First-principles data

Calculations on WC-type SeZr with DFT (r2SCAN) yield a width of the photon-energy range with indefinite permittivity of 0.00 eV, a C* of 2, a CIE 1976 lightness (L*) of 74, a redness (a*) of 1, a yellowness (b*) of 2 and a total solar absorptance of a smooth, flat surface of 53 %. Calculations on cubic Au2CaY in Fm-3m, cubic with DFT (r2SCAN) yield a width of the photon-energy range with indefinite permittivity of 0.00 eV, a C* of 19, a CIE 1976 lightness (L*) of 69, a redness (a*) of 18, a yellowness (b*) of 7 and a minimum ħω_p over polarizations of 6.19 eV. With DFT (r2SCAN), we obtain for trigonal Al3BaCu6Sr2 in P-3m1, trigonal a width of the photon-energy range with indefinite permittivity of 0.00 eV, a C* of 13, a CIE 1976 lightness (L*) of 83, a redness (a*) of -4, a yellowness (b*) of 12 and a minimum ħω_p over polarizations of 2.08 eV. With DFT (r2SCAN), we obtain for KBa3Bi4O12 in Im-3m a width of the photon-energy range with indefinite permittivity of 0.00 eV, a minimum ħω_p over polarizations of 3.86 eV, a LSPR quality factor −ε′/ε″ (λ = 633 nm) of 0.00, a difference in reflectivity between polarization directions at a wavelength of 633 nm of 0 points, a ratio of the second-largest to the largest principal plasma energy of 1 and a ⟨ε2^inter⟩ (λ = 800–2500 nm) of 0.9. Calculations on tetragonal Cu2Ge2Sr in I4/mmm, tetragonal with DFT (r2SCAN) yield a width of the photon-energy range with indefinite permittivity of 0.00 eV, a C* of 6, a CIE 1976 lightness (L*) of 68, a redness (a*) of -2, a yellowness (b*) of -6 and a minimum ħω_p over polarizations of 5.34 eV. Calculations on CaBe2Ge2 in P4/nmm with DFT (r2SCAN) yield a width of the photon-energy range with indefinite permittivity of 0.33 eV, a C* of 3, a CIE 1976 lightness (L*) of 69, a redness (a*) of 0.00, a yellowness (b*) of -3 and a minimum ħω_p over polarizations of 1.84 eV. Calculations on tetragonal AlCuGa in P4mm, tetragonal with DFT (r2SCAN) yield a width of the photon-energy range with indefinite permittivity of 0.15 eV, a C* of 6, a CIE 1976 lightness (L*) of 85, a redness (a*) of -2, a yellowness (b*) of -5 and a minimum ħω_p over polarizations of 5.20 eV. With DFT (r2SCAN), we obtain for Heusler LiPd2Si a width of the photon-energy range with indefinite permittivity of 0.00 eV, a C* of 25, a CIE 1976 lightness (L*) of 80, a redness (a*) of 5, a yellowness (b*) of 25 and a minimum ħω_p over polarizations of 7.72 eV.